| Formula | Space group | Theory | Remark | Alloy formation enthalpy from the R3m parent compounds VMoS2Te2 and VMoS2Se2 [meV per atom] |
|---|---|---|---|---|
| VMoS2TeSe | Pm | r2SCAN+D3(BJ) | doubtful: it includes the strain energy of another functional's geometry | -2.810 |
| V2Mo2S4Te3Se | #6 | MACE-MPA-0 (machine-learned potential) | doubtful: it includes the strain energy of another functional's geometry | 3.540 |